DFT results

r2SCAN meta-GGA predicts that Co8Nb3Ta5 (space group #8) has an average volume per atom of 14.1 Å^3/atom. DFT (PBEsol) predicts that the (001) surface of Au5Cu2 (space group C2/c) (10.8 Å film) (remark: doubtful: the cells may differ in a second way, such as a distortion that only some of them made, so their differences needn't come from the stated change) has a surface energy σ of 1.21 J/m^2. DFT (PBEsol) gives the (110) surface of TiSnS4 (space group Imma) (10.0 Å film) a calculated minimum direct energy gap of 0.841 eV. HSE06 hybrid DFT predicts that the CeS2(100) surface (space group #129) (slab thickness = 4.0 Å) has a calculated VBM–CBM gap of 2.26 eV. HSE06 hybrid DFT gives a neutral Ca vacancy (13-fold site) in Ca3Mg4Ge4 (space group C2/m) (33-atom cell) a density of states within about 0.4 eV of the Fermi energy of 0.147 states/eV per atom. Experimentally, bulk Te (helical chains) has a band gap of 0.33 eV. WC gives the (010) surface of Te (space group P212121) (17.0 Å film) a calculated VBM–CBM gap of 0.23 eV. HSE06 hybrid DFT gives Rh7In (space group Fm-3m) a density of states within about 0.4 eV of the Fermi energy of 0.703 states/eV per atom. r2SCAN meta-GGA predicts that the RbHS(100) surface (space group #63) (slab thickness = 9.8 Å) has an EA of 1.00 eV. HSE06+D3(BJ) gives a 2D form of Ta2Se (space group #129) (3 layers thick) a density of states within about 0.2 eV of the Fermi energy of 0.543 states/eV per atom. optPBE-vdW predicts that 211 MAX phase AlV2C has a density of states within about 0.4 eV of the Fermi energy of 0.592 states/eV per atom. HLE17 gives a Cd_Y center (site 2 of 2) in h-InYO3 (1 of 6 replaced) a cell spin magnetic moment of 1.016 Bohr magnetons and a maximum site-projected spin moment of 0.136 Bohr magnetons. r2SCAN meta-GGA gives the Ga2In2S5Se(100) surface (space group #5) (slab thickness = 13.9 Å) (remark: doubtful: the cells may differ in a second way, such as a distortion that only some of them made, so their differences needn't come from the stated change) a surface energy σ of 0.14 J/m^2. r2SCAN+SOC gives the RhNbAs2(001) surface (space group #62) (slab thickness = 12.7 Å) a surface energy σ of 1.87 J/m^2. HSE06 hybrid DFT predicts that a Cd_Zn center in Zn2Cu2Ca3Sb4 (space group #164) (1 of 6 replaced) has a ΔE_sub of 0.07 eV. HISS+SOC gives the AuLa3S6(110) surface (space group #2) (slab thickness = 3.6 Å) a VBM depth below vacuum of 6.13 eV. MACE-MPA-0 (machine-learned potential) predicts that Mn substituting for Fe in FePd5Au2 (space group I4/mmm) (1 in 4) has a ΔE_sub of -0.82 eV. DFT (PBEsol) gives Ga4Ag6Ca (space group #187) a stiffness matrix element C33 of 117.8 GPa, a stiffness matrix element C44 of 18.33 GPa and a Poisson's ratio νH in the Hill approximation of 0.410. r2SCAN meta-GGA gives the Ni3Fe2Mn(100) surface (space group #12) (slab thickness = 7.4 Å) an average distance from each atom to its closest neighbor of 2.381 Å, a distance between the top and bottom atomic planes of the slab of 6.286 Å and a shortest nearest-neighbor distance of 2.291 Å. r2SCAN+rVV10 gives a Te_Se center (site 2 of 5) in Mo2Nb2S3Se5 (space group #156) (1 of 15 replaced) a ΔE_sub of 0.66 eV. HSEsol+SOC predicts that the (010) surface of LuBiO4 (space group C2/c) (5.5 Å film) (remark: doubtful: it includes the strain energy of another functional's geometry) has a surface energy σ of 1.32 J/m^2. r2SCAN+SOC predicts that the GaRu3Ti2(10-10) surface (space group #164) (slab thickness = 11.1 Å) has a work function φ of 4.12 eV. PET-OMat-S (machine-learned potential) gives the AlZnNi4Hf2(10-10) surface (space group #164) (slab thickness = 3.5 Å) a surface energy σ of 2.40 J/m^2. HSE06 hybrid DFT predicts that the Sr2Ba2P2O(100) surface (space group #139) (slab thickness = 9.6 Å) has a VBM depth below vacuum of 2.46 eV. PET-OMAD-S (machine-learned potential) gives the CuHfSi2(100) surface (space group #129) (slab thickness = 7.3 Å) a surface energy σ of 2.05 J/m^2. HSE12s gives the (11-20) surface of In5N3As2 (space group R-3m) (6.9 Å film) (remark: doubtful: this k-mesh is coarse for a metal) a work function φ of 4.66 eV. r2SCAN+SOC predicts that the In2CuPd8(100) surface (space group #12) (slab thickness = 13.3 Å) has a calculated VBM–CBM gap of 0.00 eV. HSE06 hybrid DFT gives In substituting for Al (next to 1 Au and 3 Ge) in CaAuAl4Ge2 (space group R-3m) (1 in 16) a density of states within about 0.4 eV of the Fermi energy of 0.158 states/eV per atom. PET-OMat-S (machine-learned potential) gives Zn6IrCaBa (space group #156) a formation energy per atom of -0.21 eV/atom. r2SCAN meta-GGA predicts that the (110) surface of BaSr2CrF8 (space group P-1) (7.1 Å film) has a surface energy σ of 0.36 J/m^2. WC gives ZnMoZrHf (space group #99) a density of states within about 0.2 eV of the Fermi energy of 0.886 states/eV per atom and an average electron speed at the Fermi level of 3.698 10⁵ m/s. r2SCAN meta-GGA predicts that vanadium substituting for Ta (site 3 of 3) in Mo4Ta5 (space group #164) (1 of 20 replaced) has a density of states within about 0.4 eV of the Fermi energy of 0.796 states/eV per atom. DFT (PBEsol) gives an Ir_i^0 center in Ir4ScSr2Ge3 (space group #115) (30-atom supercell, referenced to the pure elements) a defect formation enthalpy ΔHf of 1.70 eV.